triclinic CaCdSi2O4(OH)4 [P1] by DFT (r2SCAN) -> V/N 9.7 Å^3/atom
tetragonal TiMnCo2Sb2 [I-42d] by DFT (PBE) -> V/N 16.9 Å^3/atom
orthorhombic K3PdAs [Cmcm] by DFT (PBE) -> V/N 33.5 Å^3/atom
cubic Cs3AlICl5 [F-43m] by DFT (PBE) -> V/N 40.0 Å^3/atom